Calculated properties

[DFT (PBEsol)] Cd2SeTe in P3m1, #156: G_VRH = 14.06 GPa, VRH-averaged elastic modulus E = 38.28 GPa, second-order elastic constant C11 = 65.90 GPa, second-order elastic constant C12 = 38.25 GPa, second-order elastic constant C13 = 32.36 GPa
[r2SCAN meta-GGA] Ag2ZnSiSe4 in I-4, #82: G_VRH = 16.00 GPa, VRH-averaged elastic modulus E = 43.95 GPa, second-order elastic constant C11 = 77.35 GPa, second-order elastic constant C12 = 50.79 GPa, second-order elastic constant C13 = 50.18 GPa
[PET-MAD-S 1.6 (machine-learned potential)] Ta2W3CN4 in Cm, #8: G_VRH = 167.1 GPa, VRH-averaged elastic modulus E = 421.9 GPa
[PET-OMAD-S (machine-learned potential)] ZrSc3N4 in Pm-3m, #221: G_VRH = 173.0 GPa, VRH-averaged elastic modulus E = 405.9 GPa, second-order elastic constant C11 = 454.0 GPa, second-order elastic constant C12 = 83.02 GPa, second-order elastic constant C44 = 165.2 GPa